Computed values

| Formula | Symmetry | Case | Functional | Remark | Result |
|---|---|---|---|---|---|
| SnSi5C2Ge4 | P3m1, No. 156 | neutral germanium vacancy (site 3 of 4), 36-atom simulation cell, with respect to the elemental phases | AM05 | doubtful: it includes the strain energy of another functional's geometry | formation energy E_f 1.70 eV |
| Si2CGe | Pmc2_1, No. 26 | neutral silicon vacancy (site 4 of 4), supercell size: 32 atoms | LDA | - | density of states within about 0.4 eV of the Fermi energy 0.202 states/eV per atom |
| Ag7Al | P4/mmm, No. 123 | germanium on the aluminum site, substituted fraction x = 1/4 | r²SCAN | - | length of lattice vector a 4.112 Å; unit-cell edge length c 8.071 Å; average distance from the impurity site to the 12 nearest atoms 2.895 Å; per-atom volume change ΔV/V_0 0.541 % |
| Zr4NiCu | I422, No. 97 | - | LDA | - | density of states within about 0.2 eV of the Fermi energy 1.086 states/eV per atom |
| spinel Mg2VO4 | - | - | r²SCAN | - | density of states within about 0.4 eV of the Fermi energy 0.366 states/eV per atom; spin polarization near the Fermi level 100 %; largest atomic spin magnetic moment 1.023 μ_B |
| Pt3Ag7 | Pmm2, No. 25 | - | GGA-PBEsol | - | wavenumber of the lowest-lying optical phonon at the Brillouin zone centre (negative if imaginary) 30.72 cm⁻¹ |
| UReB3 | P63/mmc | Sc substituting for U, 1 in 12 | r²SCAN | - | substitution energy 0.13 eV |
| LaYSc2O6 | Pmn2_1, No. 31 | neutral lanthanum vacancy, supercell size: 40 atoms | vdW-DF | - | total spin magnetic moment of the cell 3 μ_B; largest atomic spin magnetic moment 0.612 μ_B |
| PuSb2 | Cmce, No. 64 | - | HSEsol | - | magnetic moment per atom 1.66 μ_B/atom |
| MgZr3Ru4 | C2/m, No. 12 | - | r²SCAN | - | cell volume per atom 16.7 A^3/atom |
| La4In3 | R-3, No. 148 | - | r²SCAN+SOC | doubtful: it includes the strain energy of another functional's geometry | heat of formation -0.56 eV per atom |
| HfTe2 | P6_3mc, No. 186 | tantalum on the hafnium site, substituted fraction x = 1/8 | HSE06+D3(BJ) | doubtful | density of states within about 0.4 eV of the Fermi energy 0.213 states/eV per atom |
| Fe5Rh | - | (100) slab, t ≈ 13 Å, outermost Fe atoms replaced with Cu | GGA-PBEsol | - | calculated E_g 0.00 eV |
| InGaAl4As6 | Pm, No. 6 | zinc on the aluminum site (site 2 of 4), substituted fraction x = 1/16 | GGA-PBEsol | doubtful | substitution energy 1.02 eV |
| La2Ni2In | P4/mbm, No. 127 | - | WC | - | density of states within about 0.2 eV of the Fermi energy 0.704 states/eV per atom |
| Al6C3N2 | R-3m | Br substituting for N, 1 in 8 | r²SCAN | - | calculated energy gap between occupied and unoccupied states 0.000 eV |